Ba6ZrO8 (I4/mmm) | r2SCAN | theoretical band gap 2.50 eV
NaCl-type terbium monotelluride | PBEsol | modulus of rigidity 24 GPa | Young's modulus 65 GPa
monoclinic hafnium oxide | r²SCAN, quasi-harmonic to first order | mean linear thermal expansion coefficient at 300 K from r2SCAN 5.7 10⁻⁶/K | average linear thermal expansion coefficient from 300 to 1000 K calculated with r2SCAN 6.9 10⁻⁶/K | r2SCAN-calculated mean Grüneisen constant at 300 K 1.27 | (∂P/∂T)_V at 300 K (r2SCAN) 3.43 MPa/K | r2SCAN a-axis CTE at 300 K 5.5 10⁻⁶/K | linear thermal expansion coefficient along the b axis at 300 K (r2SCAN) 1.9 10⁻⁶/K; vs experiment: linear thermal expansion coefficient = 6.5 10⁻⁶/K (monoclinic, 273 to 673 K)
orthorhombic Fe3Pb (Pmmn) | r2SCAN | hyperbolic window width ΔE 0.00 eV | C*ab 2 | perceptual lightness L* 80 | CIELAB red–green component -1 | b* value 2 | minimum plasma energy over polarizations 4.25 eV
hexagonal perovskite Ba5Ta4O15 | r²SCAN+rVV10 | ρ 8.04 g cm⁻³ | decomposition energy (negative if stable) -55 meV/atom | E_coh per atom 7.02 eV/atom
Ho3Cu4Sn4 (C2/m) | r2SCAN | mean atomic volume 20.2 A^3/atom
CdSe (P3221) | AMSET without the carriers' screening of phonons (r²SCAN's bands fitted to HSE06's, with spin-orbit coupling) | μe (AMSET, 600 K) 80 cm² V⁻¹ s⁻¹ | n-type PF_max at 600 K calculated with AMSET 2.3 μW/(cm K²) | Seebeck coefficient calculated with AMSET at 600 K and an electron concentration of 10¹⁹ cm⁻³ -136 uV/K | maximum n-type thermoelectric figure of merit at 600 K for an assumed κL 0.12 | AMSET electron mobility along the second-best axis at 600 K 79 cm² V⁻¹ s⁻¹ | inverse electron lifetime due to polar phonons in the impurity-free crystal at 600 K 175.4 per ps
rhombohedral In6WO12 (R-3) | G₀W₀@r²SCAN, with spin-orbit coupling where it matters, averaged at 300 K, over all directions | average electron effective mass (G0W0) 0.241 mₑ
monoclinic K2N2Cl (C2/m), (111) slab | r²SCAN+rVV10 | WF 1.66 eV
Sr6CdHf(BO3)6 (R-3) | r²SCANh | theoretical band gap 5.81 eV
CaAl4O7 (C2/c) | r2SCAN | enthalpy of formation -3.32 eV/atom; vs experiment: formation enthalpy = -3992.8 kJ/mol (298 K)
orthorhombic cesium bismuth molybdate (Pccm) | r2SCAN | net magnetization 0.00 μB per atom
tetragonal Cu3AlS4 (I-42m) | HSE06 | theoretical band gap 0.00 eV
berthierite (FeSb2S4) (Pnma) | derived from displacements and Berry phases for the dielectric response (r²SCAN) | lowest IR-active phonon frequency 41 cm⁻¹
KTl2MoF6 (Fm-3m), (100) surface | r²SCAN+U | VBM depth below vacuum 4.72 eV
MgZn2S3 (Cmc21) | r2SCAN | ρ 3.37 g cm⁻³ | decomposition energy (negative if stable) 17 meV/atom | E_coh per atom 3.45 eV/atom